amorphous In-Ga-Zn oxide (In:Ga:Zn = 3:2:1), O atom (of a hydroxyl; neighbours Ga at 1.97 Å (which has 5 O), In at 2.22 Å (6 O), In at 2.47 Å (6 O); H at 0.975 Å; 0.97 Å from the defect) at interstitial H (charge +1; as a hydroxyl; nearest metals Ga at 2.4 Å, In at 2.6 Å, Ga at 2.7 Å, Ga at 2.7 Å and In at 3.2 Å) by r²SCAN (remark: such values missed their lab check; a learned potential made the glass; the sign means little, as η is near 1) → quadrupole coupling C_Q of ¹⁷O -5.90 MHz, field-gradient asymmetry η 0.87
cubic dysprosia, point defect Se_O, Δμi = 0 for all elements, relative to the elemental phases by HSE06 (remark: an unsure finite-size correction; the guest's 4f shell is frozen; not checked against measurements) → formation energy with Fermi level at valence band top (charge +6) -2.32 eV
alpha-aluminum oxide, Zn_Al–Ge_Al, charge -1, spin 1/2, about C3 symmetry, nucleus: Zn with 6 O at 1.93 to 2.22 Å, part of the defect, 2.8 Å from the atom with the most spin by PBEsol on HSE06 geometries (remark: this charge is never the stable one; the isotropic part lacks core polarization) → isotropic ⁶⁷Zn hyperfine coupling a -1.20 MHz, axial ⁶⁷Zn hyperfine coupling b (A∥ = a + 2b) 0.09 MHz
β-Ga2O3 (space group C2/m), Si on Ga's site next to Zn on Ga's site, charge 0, at a 4-fold site of Ga, C1 symmetry, local vibrational mode: the highest of 4, mainly a stretch of O-Si by PBEsol at r2SCAN's lattice (remark: its lab check passed, but had no case like this) → harmonic wavenumber 914 cm-1
gaseous Ru(chd)(CO), name: carbonyl(1,3-cyclohexadiene)ruthenium by G0W0@ωB97X-D3(BJ)//ωB97X-D3(BJ) (remark: not checked against measurements) → binding energy of occupied level 1 (counted from the highest, with levels of like energy grouped) 7.6 eV, binding energy of occupied level 2 (counted from the highest, with levels of like energy grouped) 7.7 eV, binding energy of occupied level 3 (counted from the highest, with levels of like energy grouped) 8.1 eV, binding energy of occupied level 4 (counted from the highest, with levels of like energy grouped) 8.6 eV, binding energy of occupied level 5 (counted from the highest, with levels of like energy grouped) 9.5 eV, binding energy of occupied level 6 (counted from the highest, with levels of like energy grouped) 11.1 eV
gold (space group Fm-3m), under uniaxial tension along [100], all other stress components relaxed by r²SCAN (remark: past the first instability in r2SCAN) → distance between the Au-Au neighbours that the load stretches most (at 7.5% tensile strain) 2.987 Å
nitrogen on the oxygen site near the interface of a-SiO2 on a-InGaZnO4, 1.3 Å into the a-InGaZnO4 from interface 1 by r²SCAN (remark: one site in one model; one charge is only metastable; includes a wider rearrangement of the stack; a lower state of another sort isn't counted; an unsure charge correction; its depth differs with its charge; the same calculation in HSE06 missed its lab check) → transition level above valence band of amorphous InGaZnO4 (+6/+5) -1.81 eV
4H-silicon carbide, point defect La_Si, 4H polytype, quasi-cubic Si site, q = 0, spin moment 1 μB, isotropic average by HSE06 (partly with r2SCAN force constants) + T-matrix and Boltzmann transport (remark: the same calculation in r2SCAN missed its lab check; leaves out scattering by the defect's spin or reorientation; from a small supercell, whose images affect the defect strongly; the force constants are rough) → lattice thermal conductivity at 300 K (1e17 defects/cm³) 464 W/(m K), lattice thermal conductivity at 300 K (1e18 defects/cm³) 421 W/(m K), lattice thermal conductivity at 300 K (1e19 defects/cm³) 298 W/(m K), lattice thermal conductivity at 300 K (1e20 defects/cm³) 120 W/(m K)
amorphous In-Ga oxide (In:Ga = 1:2), O atom (bonded to 1 In and 2 Ga; 2.62 Å from the defect) at an O vacancy (charge 0; the missing O was bonded to 3 Ga; nearest metals Ga at 1.5 Å, Ga at 1.5 Å, Ga at 2.4 Å, Ga at 3.0 Å and Ga at 3.0 Å) by HSE06 on r2SCAN geometries (remark: such values missed their lab check; a learned potential made the glass) → quadrupole coupling C_Q of ¹⁷O 4.75 MHz
H interstitial in amorphous In-Al-Zn-O (In:Al:Zn = 3:1:2), 154-atom model no. 3 by HSE06 + transition-state theory with r2SCAN prefactors (remark: a learned potential made the glass; the activation energy is too high, to judge by measurements on In-Ga-Zn oxides) → log10 of the defect's diffusivity in cm²/s (charge +1, at 100 °C) -20.2, log10 of the defect's diffusivity in cm²/s (charge +1, at 200 °C) -16.1, log10 of the defect's diffusivity in cm²/s (charge +1, at 300 °C) -13.5, log10 of the defect's diffusivity in cm²/s (charge +1, at 400 °C) -11.5
bare InP(110), reaction InCH3(g) → InCH3* (adsorption of a growth species), surface cell area 1.47 nm² by rev-vdW-DF2//r2SCAN+rVV10 (remark: not checked against measurements) → adsorption energy (negative if bound) -1.67 eV
amorphous In-Zn mixed oxide with a molar In-to-Zn ratio of 5:1, O atom (bonded to 1 In and 2 Zn at 1.91 to 2.07 Å), defect-free quenched configuration #3 by r²SCAN (remark: such values missed their lab check; a learned potential made the glass) → quadrupole coupling C_Q of ¹⁷O 4.41 MHz, field-gradient asymmetry η 0.29
interface model of monoclinic HfO2(001) on a-SiO2, O atom (bonded to 2 Hf at 1.95 to 1.97 Å with an angle of 112°; 4.5 Å from the defect's centre; 0.3 Å into the monoclinic HfO2 from the interface) at interstitial H (charge -1; 4.1 Å into the amorphous SiO2 from the interface) in a stack by HSE06 (remark: one small model of the interface) → intrinsic-atomic-orbital (IAO) charge of O (ground state) -0.73 e
the aqueous cleavage of the Si-N bond of SiF3-N(CH3)2 (a cluster model of SiCN) by H3PO4, 3 further explicit waters, etchant at 1 mol/L, associative path by ωB97M-V/C-PCM//B3LYP-D4 (remark: this method missed its lab check) → Gibbs energy of the product complex relative to the separated reactants (25 °C) -102.0 kJ/mol
single hydrogen atom at an oxygen vacancy site in amorphous In-Ga-Mg oxide, cation ratio In:Ga:Mg = 1:1:1, average over sites by r²SCAN (remark: a learned potential made the glass; not checked against measurements) → lowest single-hop barrier (charge +1, from H on metal to a hydroxyl) 1.07 eV, lowest single-hop barrier (charge +1, H moves among the metals) 1.70 eV
tetragonal SrTiO3 (space group I4/mcm), Ni on Ti's site, charge -1, spin 1/2, about C1 symmetry, nucleus: Ni with 6 O at 1.90 to 2.06 Å, part of the defect and with the most spin by DD-PBE0 on HSE06 geometries (remark: transition-metal guests' couplings missed their lab check; much of the isotropic part may be the PAW potential's error; some of the distortion may be the host's own; the orbital term is left out, and may be large) → isotropic ⁶¹Ni hyperfine coupling a 49.9 MHz